When Y at the Hf position next to a vacancy on the O sublattice (YHf–VO) in monoclinic HfO2 (on the O site with 3 Hf neighbours at a mean 2.08 Å, net spin 0 μB at charge +1 and 1 μB at charge 0, in a metastable form at charge 0) is calculated with r2SCAN (remark: the host also self-traps holes; such values missed their lab check), the PL FWHM (0 K, hole capture, initial charge 0) is 0.51 eV.

When Si at the Ga position next to a vacancy on the Ga sublattice (SiGa–VGa) in GaN (net spin 1 μB at charge -1 and 0 μB at charge -2) is calculated with r2SCAN (remark: such values missed their lab check), the PL FWHM (0 K, hole capture, initial charge -2) is 0.30 eV.

We ran HSE06 on Os at the Cd position (OsCd) in CdTe (net spin 1 μB at charge +1 and 2 μB at charge 0) (remark: the spin is unsure; such values missed their lab check) and found that its spectral width of the emission at T = 0 K (e⁻ capture, initial q = +1) is 0.11 eV and its PL FWHM (0 K, hole capture, initial charge 0) is 0.10 eV.

We ran DD-r²SCAN on B at an interstitial site (B_i) in quartz (SiO2) (P3_221, No. 154) (net spin 1 μB at charge +2 and 0 μB at charge +1, in a metastable form at charge +2) (remark: one charge is never the lowest (negative U); such values missed their lab check) and found that its spectral width of the emission at T = 0 K (e⁻ capture, initial q = +2) is 0.79 eV.